Computed values

1. copper dialuminide (CuAl₂) (I4/mcm), random distribution of Pt on the Cu sublattice, Cu-site fraction 36%, overall site fraction 11.9/100: PBEsol root-mean-square displacement of the atoms from their lattice sites 0.07 Å, largest principal strain against the perfect crystal at equal volume (in any cell, uncertain by up to 2 points) 1.2 %